First-principles data

KCuO (space group I4/mmm, #139), +3% (001) biaxial strain by DFT (PBEsol) => E(ε) − E(0) 7.812 meV/atom, avg. in-plane stress (+ = tension) 2.003 GPa
Y2In2GaN5 (space group R-3m, #166), -2.25% (10-10) biaxial strain by DFT (r2SCAN) => E(ε) − E(0) 12.96 meV/atom, avg. in-plane stress (+ = tension) -7.721 GPa
1T-TiS2 (space group P-3m1), +2% uniaxial strain along [11-20] by r²SCAN+rVV10 => E(ε) − E(0) 3.160 meV/atom, uniaxial stress (tension positive) 2.816 GPa
BiIn2SbTe6 (space group Cm), +2.25% shear strain between [100] and [010] by rVV10 => E(ε) − E(0) 0.354 meV/atom, shear stress 0.156 GPa
Sn2CN4 (space group Aea2, #41), ε = +2.4% along [001], all other strain components zero by BLYP => E(ε) − E(0) 2.837 meV/atom, uniaxial stress (tension positive) 1.878 GPa
Li3H3I2ClBr3 (space group Cm, #8), +0.5% (001) biaxial strain by DFT (r2SCAN) => E(ε) − E(0) 0.112 meV/atom, avg. in-plane stress (+ = tension) 0.139 GPa
Ca4N2ClI (space group P-6m2, #187), -3% strain applied along the [11-20] axis by DFT (r2SCAN) => E(ε) − E(0) 7.187 meV/atom, uniaxial stress (tension positive) -3.765 GPa
In3Ga5Se5S3 (space group P3m1, #156), (0001) biaxial strain, ε∥ = +1.5%, ε⊥ = 0 by DFT (LDA) => E(ε) − E(0) 4.000 meV/atom, avg. in-plane stress (+ = tension) 1.716 GPa
Ge3Si7 (space group Imm2), +1% uniaxial strain along [010] by DFT (PBEsol) => E(ε) − E(0) 0.956 meV/atom, uniaxial stress (tension positive) 1.467 GPa
AgSnSb (space group F-43m, #216), +1.5% strain applied along the [001] axis by HISS+SOC => E(ε) − E(0) 0.905 meV/atom, uniaxial stress (tension positive) 0.722 GPa
SiGe (space group Amm2, #38), shear strain of +3% between the [100] and [001] directions by DFT (PBEsol) => E(ε) − E(0) 4.057 meV/atom, shear stress 2.035 GPa
GeSi8C (space group R3m), +1% biaxial strain in the (10-10) plane by PET-OMat-S (machine-learned potential) => E(ε) − E(0) 2.167 meV/atom, avg. in-plane stress (+ = tension) 1.890 GPa
MgO (space group Fm-3m), +1.5% shear strain between [001] and [110] by DFT (PBEsol) => E(ε) − E(0) 0.949 meV/atom, shear stress 2.167 GPa
Ag3AuSe2 (space group R32, #155), -1% strain applied along the [11-20] axis by DFT (r2SCAN) => E(ε) − E(0) 0.157 meV/atom, uniaxial stress (tension positive) -0.222 GPa
cesium hexachloroantimonate(V) (space group R-3, #148), +1.2% (0001) biaxial strain by PET-OMat-S (machine-learned potential) => E(ε) − E(0) 0.197 meV/atom, avg. in-plane stress (+ = tension) 0.081 GPa
Hg2SeTe (space group P3m1, #156), +1.5% strain applied along the [1-100] axis by rev-vdW-DF2 => E(ε) − E(0) 0.503 meV/atom, uniaxial stress (tension positive) 0.390 GPa